crystal	symmetry	system	functional	remark	result
La2Y3LuO9	P3m1, #156	+1.6% isotropic strain within the (10-10) plane	PBEsol	-	volume 14.2 Å³ per atom
ScAg5	C2/m, #12	-1% isotropic strain within the (010) plane	r²SCAN	-	longest distance from Ag to its first shell of neighbours 2.988 Å; strain normal to the (010) plane 1.606 %
AgCu3Bi3	I4mm, #107	-	r²SCAN	-	density 10.39 g/cm³; mean distance to the nearest neighbour 2.750 Å; lattice constant a 3.439 Å; lattice constant c 25.01 Å; mean distance from the Bi site to its first shell of neighbours 3.384 Å
Ta2NbGe2	P4/mbm	-	PBEsol	without LO-TO splitting	highest zone-center phonon 290 cm⁻¹
Cs3Ag2I	P4/mmm, #123	-	HSE06	-	formation energy -0.51 eV per atom
YPd5Al2	I4/mmm	-	r²SCAN	-	volume 15.7 Å³ per atom
Cd2Hg4S3Se3	P3m1, #156	-	PET-MAD-S 1.6+D3(BJ) (machine-learned potential)	without LO-TO splitting	highest zone-center phonon 274 cm⁻¹
cubic Mn3Ga	Fm-3m, #225	+3% isotropic strain within the (111) plane	PBEsol	-	energy relative to the unstrained cell 21.39 meV/atom; mean in-plane stress, positive in tension 9.800 GPa
PtZn2Al	P63/mmc, #194	-	WC	-	density of states within about 0.2 eV of the Fermi level 0.218 states/eV per atom
Pb2CaNSb	P4/mmm, #123	-	r²SCAN	-	formation energy -0.20 eV per atom
Cs3InF4	R3m, #160	-	AM05	-	electron effective mass 0.67 electron masses
Hf5Mo4Fe	P4/mmm, #123	-	PBEsol	-	density of states within about 0.2 eV of the Fermi level 1.354 states/eV per atom
Pb4HfZr3S12	Pm, #6	-	HSE06	-	computed band gap 2.08 eV
CBr3F3Si	C2/m	-	r2SCAN+SOC	-	computed smallest direct gap 5.233 eV
FePbGe	P4/mbm, #127	-	r²SCAN	doubtful	energy relative to the Ima2 order -14.09 meV/atom
Ta4IrRhCo2	Amm2	on the lattice of Zr4IrRhCo2	r²SCAN	-	density of states within about 0.2 eV of the Fermi level 0.599 states/eV per atom; spin polarisation near the Fermi level 21.16 %; largest spin moment on one atom 1.762 μB